Computed values

At the transition-state theory on optB88-vdW//r2SCAN+rVV10 level, the reaction [C4H9S]* + MoO2Cl2 → Cl* + [C4H9S]MoO2Cl at a full inhibitor layer of butanethiol (bound by BuSH → C4H9S* + ½ H2; 5.7 per nm²), less one molecule per cell, on Ru(0001), with a quarter layer of O in hcp hollows (2×2) (1.76 nm² cell, gas at 10 Pa) (remark: not checked against measurements; the reference layer relaxed to a lower form; with estimated vibrations) shows an Arrhenius activation energy for desorption of the gaseous product at 400 °C of 1.51 eV and a log10 of the first-order rate constant for desorption of the gaseous product in s⁻¹ at 400 °C of 7.5.
At the transition-state theory on r2SCAN+rVV10 level, the reaction C6H15OSi* + H2O → C6H16OSi + OH* at a full inhibitor layer of butyl(dimethylamino)dimethylsilane (bound by SiMe2(nBu)(NMe2) + H* → SiC6H15* + C2H7N; 2.5 per nm²) on amorphous HfO2 with 6.7 OH per nm² (1.19 nm² cell, gas at 10 Pa) (remark: this method missed its lab check on layers' densities and losses; one patch of a glass that a learned potential made; other bonds change too) shows an Arrhenius activation energy for desorption of the gaseous product at 250 °C of 1.11 eV, a base-10 logarithm of the Arrhenius A factor for release of the gaseous product from the surface, in s⁻¹, at 250 °C of 19.6 and a log10 of the first-order rate constant for desorption of the gaseous product in s⁻¹ at 250 °C of 9.0.
According to transition-state theory on ωB97M-V//r2SCAN+rVV10, the reaction O-H* + Ru(EtCp)2 → O-Ru(EtCp)* + EtCpH (Ru(EtCp)2 = bis(ethylcyclopentadienyl)ruthenium) at a full inhibitor layer of (dimethylamino)dimethyl(octyl)silane (bound by SiMe2(nOct)(NMe2) + H* → SiC10H23* + C2H7N; 2.8 per nm²), less one molecule per cell, on a-SiO₂ with a surface OH coverage of 4.1 per nm² (supercell area 1.45 nm², p_gas = 10 Pa) (remark: not checked against measurements; one patch of a glass that a learned potential made; the reference layer relaxed to a lower form; the separated products may be too high; the slab has a lower form; with estimated vibrations) has an Arrhenius activation energy for desorption of the gaseous product at 250 °C of 0.95 eV and a log10 of the first-order rate constant for desorption of the gaseous product in s⁻¹ at 250 °C of 11.4.
At the transition-state theory on r2SCAN+rVV10 level, the reaction Ru(cymene)(chd) → C16H21Ru* + H* (by C-H scission, and then H2O leaves to the gas, taking the surface's OH with it; Ru(cymene)(chd) = (1,3-cyclohexadiene)(p-cymene)ruthenium) on wurtzite CoO(0001) with 5.7 bridging OH per nm² (a model of cobalt's native oxide) (1.40 nm² cell, gas at 10 Pa) (remark: not checked against measurements; with estimated vibrations) shows an Arrhenius activation energy for desorption of the gaseous product at 250 °C of 1.07 eV, a base-10 logarithm of the Arrhenius A factor for release of the gaseous product from the surface, in s⁻¹, at 250 °C of 17.6 and a log10 of the first-order rate constant for desorption of the gaseous product in s⁻¹ at 250 °C of 7.3.
At the transition-state theory on HSE06-D3(BJ)//r2SCAN+rVV10 level, the reaction Si-H* + MoO2Cl2 → Si-MoO2Cl* + HCl (with one of its O inserted into a bond of the surface) on H-terminated Si(100)-(2×1), one H per surface dimer atom (supercell area 1.18 nm², p_gas = 10 Pa) (remark: not checked against measurements; a lower, reacted state exists; a structure isn't fully relaxed; other bonds change too; with estimated vibrations) shows an Arrhenius activation energy for desorption of the gaseous product at 250 °C of 0.47 eV and a log10 of the first-order rate constant for desorption of the gaseous product in s⁻¹ at 250 °C of 9.9.
At the transition-state theory on r2SCAN+rVV10 level, the reaction O-H* + GaCl3 → O-GaCl2* + HCl on amorphous Al2O3 with 7.2 OH per nm² (1.11 nm² cell, gas at 10 Pa) (remark: not checked against measurements; one patch of a glass that a learned potential made; other bonds change too; the slab has a lower form) shows an Arrhenius activation energy for desorption of the gaseous product at 250 °C of 0.31 eV, a base-10 logarithm of the Arrhenius A factor for release of the gaseous product from the surface, in s⁻¹, at 250 °C of 15.0 and a log10 of the first-order rate constant for desorption of the gaseous product in s⁻¹ at 250 °C of 12.0.
According to transition-state theory on r2SCAN+rVV10, the reaction [CH3O]* + Ru(PhEt)(Et-chd) → [CH3O]Ru(PhEt)* + Et-chd (Ru(PhEt)(Et-chd) = (1-ethyl-1,4-cyclohexadiene)(ethylbenzene)ruthenium) at a full inhibitor layer of trimethoxy(propyl)silane (bound by Si(nPr)(OMe)3 → SiC5H13O2* + CH3O*; 1.7 per nm²) on pristine (100) surface of TiN (supercell area 1.78 nm², p_gas = 10 Pa) (remark: not checked against measurements; a spectator ligand has slipped on or left its metal; the separated products may be too high; with estimated vibrations) has an Arrhenius activation energy for desorption of the gaseous product at 250 °C of 0.70 eV, a base-10 logarithm of the Arrhenius A factor for release of the gaseous product from the surface, in s⁻¹, at 250 °C of 18.7 and a log10 of the first-order rate constant for desorption of the gaseous product in s⁻¹ at 250 °C of 11.9.
According to transition-state theory on r2SCAN+rVV10, the reaction [CHO2]* + Ru(tmm)(CO)3 → [CHO2]Ru(tmm)(CO)2* + CO (Ru(tmm)(CO)3 = tricarbonyl(trimethylenemethane)ruthenium) at a full inhibitor layer of HCOOH (bound by HCOOH → CHO2* + ½ H2; 6.7 per nm²) on clean Cu(111) (supercell area 1.48 nm², p_gas = 10 Pa) (remark: not checked against measurements; with estimated vibrations) has an Arrhenius activation energy for desorption of the gaseous product at 250 °C of 0.23 eV, a base-10 logarithm of the Arrhenius A factor for release of the gaseous product from the surface, in s⁻¹, at 250 °C of 14.5 and a log10 of the first-order rate constant for desorption of the gaseous product in s⁻¹ at 250 °C of 12.3.
According to transition-state theory on r2SCAN+rVV10, the reaction [C2H5O]* + MoO2Cl2 → Cl* + [C2H5O]MoO2Cl at a full inhibitor layer of ethanol (bound by EtOH + OH* → C2H5O* + H2O; 3.4 per nm²) on amorphous MoO₃, OH coverage 4.1 nm⁻² (native MoOx model) (supercell area 1.46 nm², p_gas = 10 Pa) (remark: not checked against measurements; one patch of a glass that a learned potential made; with estimated vibrations) has an Arrhenius activation energy for desorption of the gaseous product at 400 °C of 0.94 eV, a base-10 logarithm of the Arrhenius A factor for release of the gaseous product from the surface, in s⁻¹, at 400 °C of 19.3 and a log10 of the first-order rate constant for desorption of the gaseous product in s⁻¹ at 400 °C of 12.3.
According to transition-state theory on optB88-vdW//r2SCAN+rVV10, the reaction C4H7O* → C4H6O + H* at a full inhibitor layer of butanal (bound by butanal → C4H7O* + ½ H2; 5.4 per nm²) on bare Pt(111) (1.67 nm² cell) (remark: r2SCAN+rVV10 missed its lab check on layers' densities and losses; other bonds change too; the reference surface relaxed to a lower form) has an Arrhenius activation energy for desorption of the gaseous product at 250 °C of 1.51 eV and a log10 of the first-order rate constant for desorption of the gaseous product in s⁻¹ at 250 °C of 5.1.
According to transition-state theory on r2SCAN+rVV10, the reaction [C6H6N]* + MoCl5 → Cl* + [C6H6N]MoCl4 at a full inhibitor layer of aniline (bound by aniline + OH* → C6H6N* + H2O; 4.9 per nm²), less one molecule per cell, on hydroxylated w-ZnO(0001) with 5.6 bridging OH nm⁻² (supercell area 1.44 nm², p_gas = 10 Pa) (remark: not checked against measurements; in the adsorbed product the ligand only bridges to the surface; its electronic state is in doubt; other bonds change too; the polar slab has an unscreened field; the reference layer relaxed to a lower form; with estimated vibrations) has an Arrhenius activation energy for desorption of the gaseous product at 400 °C of 1.44 eV, a base-10 logarithm of the Arrhenius A factor for release of the gaseous product from the surface, in s⁻¹, at 400 °C of 18.9 and a log10 of the first-order rate constant for desorption of the gaseous product in s⁻¹ at 400 °C of 8.1.
According to transition-state theory on optB88-vdW//r2SCAN+rVV10, the reaction O-H* + MoO2(acac)2 → O-MoO2(acac)* + Hacac (MoO2(acac)2 = bis(acetylacetonato)dioxomolybdenum) on hydroxylated m-ZrO₂(1̄11), bridging OH coverage 4.5 nm⁻² (supercell area 1.33 nm², p_gas = 10 Pa) (remark: not checked against measurements; with estimated vibrations) has an Arrhenius activation energy for desorption of the gaseous product at 250 °C of 0.92 eV and a log10 of the first-order rate constant for desorption of the gaseous product in s⁻¹ at 250 °C of 8.2.
According to transition-state theory on rev-vdW-DF2//r2SCAN+rVV10, the reaction Mo(C6H6)(C6H6·H)* + H2 → Mo(C6H6·H)(H2)* + C6H6 (with the co-reactant's H-H bond parted) on β-Si3N4(0001) with 6.0 OH and 6.0 NH per nm², carrying the product of O-H* + Mo(C6H6)2 → O-Mo(C6H6)(C6H6·H)* (supercell area 1.50 nm², p_gas = 10 Pa) (remark: not checked against measurements; the slab has a lower form) has an Arrhenius activation energy for desorption of the gaseous product at 250 °C of 0.20 eV and a log10 of the first-order rate constant for desorption of the gaseous product in s⁻¹ at 250 °C of 12.8.
According to transition-state theory on HSE06-D3(BJ)//r2SCAN+rVV10, the reaction MoO2(acac)* + H2 → MoHO2* + Hacac on O-MoO₂(acac)*-modified a-TiO₂ (4.1 OH per square nanometre), the chemisorbed product of O-H* + MoO₂(acac)2 → O-MoO₂(acac)* + Hacac (supercell area 1.46 nm², p_gas = 10 Pa) (remark: not checked against measurements; one patch of a glass that a learned potential made; the precursor's own reaction is doubtful) has an Arrhenius activation energy for desorption of the gaseous product at 250 °C of 1.26 eV and a log10 of the first-order rate constant for desorption of the gaseous product in s⁻¹ at 250 °C of 6.0.